Simulation summary

DFT-r2SCAN predicts that trigonal BaCaAl4O8 (space group P-31m) has a m$_{h}$* (ab plane) of 3.6 mₑ and a c-axis hole effective mass of 7.7 mₑ.

r2SCAN+U predicts that Mo$_{2}$FeCsO$_{8}$ (space group P$\bar{3}$, #147) has a m$_{h}$* (ab plane) of 5.9 mₑ.